According to r2SCAN meta-GGA, an In atom (with a share of the trapped electrons; neighbours O at 2.07, 2.40, 2.41 and 2.46 Å; nearest metal In at 3.00 Å; 1.59 Å from the defect) at an O vacancy (charge 0; the missing O was bonded to 3 In and 1 Zn; nearest metals In at 1.6 Å, In at 2.1 Å, In at 2.4 Å, Zn at 2.7 Å and In at 3.7 Å) in amorphous In-Zn oxide (In:Zn = 2:1) (remark: not checked against measurements; a learned potential made the glass; it may ionize in a larger cell; with the core hole its sign may differ) has an In 1s binding energy shift in the initial-state approximation, relative to the In mean in the pristine film of 0.40 eV and an In 1s binding energy shift without final-state effects, relative to the same atom in the absence of the defect of 0.30 eV.
According to r2SCAN meta-GGA, an In atom (bonded to 7 O; 3.93 Å from the defect) at interstitial H (charge -1; as H on metal; nearest metals In at 1.9 Å, In at 1.9 Å, In at 3.1 Å, In at 3.3 Å and Zn at 3.4 Å) in amorphous In-Zn mixed oxide with a molar In-to-Zn ratio of 5:1 (remark: not checked against measurements; a learned potential made the glass; usually not the lowest form at this charge; without the cell's charged background, about 0.2 eV higher per unit of positive charge; with the core hole its sign may differ) has an In 1s binding energy shift in the initial-state approximation, relative to the In mean in the pristine film of 0.19 eV and an In 1s binding energy shift without final-state effects, relative to the same atom in the absence of the defect of -0.05 eV.
At the r2SCAN meta-GGA level, an In atom (bonded to 5 O; 2.55 Å from the defect) at an O vacancy with one H 3.6 Å away (charge -1; as H on metal; the missing O was bonded to 1 In and 2 Ga; the metals nearest to the vacant site are In at 1.5 Å, Ga at 1.7 Å, In at 2.5 Å, Ga at 3.0 Å and Ga at 3.3 Å) in amorphous In-Ga mixed oxide with a molar In-to-Ga ratio of 1:2 (remark: not checked against measurements; a learned potential made the glass; metals trap two of the electrons, and in HSE06 such forms are almost never as stable as charge +1; without the cell's charged background, about 0.2 eV higher per unit of positive charge; with the core hole its sign may differ) shows an In 1s binding energy shift in the initial-state approximation, relative to the In mean in the pristine film of 0.75 eV and an In 1s binding energy shift without final-state effects, relative to the same atom in the absence of the defect of 0.46 eV.
According to r2SCAN meta-GGA, an In atom (bonded to 5 O; 2.55 Å from the defect) at interstitial H (charge +1; as a hydroxyl; nearest metals In at 2.4 Å, In at 2.6 Å, In at 2.6 Å, In at 2.8 Å and In at 2.9 Å) in amorphous In-Ga mixed oxide with a molar In-to-Ga ratio of 3:1 (remark: not checked against measurements; a learned potential made the glass; without the cell's charged background, about 0.2 eV higher per unit of positive charge; with the core hole its sign may differ) has an In 1s binding energy shift in the initial-state approximation, relative to the In mean in the pristine film of 0.33 eV and an In 1s binding energy shift without final-state effects, relative to the same atom in the absence of the defect of 0.06 eV.
At the r2SCAN meta-GGA level, an In atom (bonded to 5 O; to 6 O without the defect; 2.97 Å from the defect) at an O vacancy holding one H (charge -1; as H on metal; the missing O was bonded to 1 In, 2 Ga and 1 Zn; nearest metals Ga at 1.6 Å, Ga at 1.8 Å, Zn at 2.5 Å, In at 2.8 Å and Ga at 3.3 Å) in non-crystalline In–Ga–Zn oxide with [In]:[Ga]:[Zn] = 2:3:1 (remark: not checked against measurements; a learned potential made the glass; metals trap two of the electrons, and in HSE06 such forms are almost never as stable as charge +1; without the cell's charged background, about 0.2 eV higher per unit of positive charge; with the core hole its sign may differ) shows an In 1s binding energy shift in the initial-state approximation, relative to the In mean in the pristine film of -0.03 eV and an In 1s binding energy shift without final-state effects, relative to the same atom in the absence of the defect of 0.24 eV.